DFT results

We ran GGA-PBE on HZO (HfZrO<sub>4</sub>) (Pc, No. 7) and found that its mean separation ⟨d⟩ between zirconium and its 7 closest neighbors is 2.170 Å.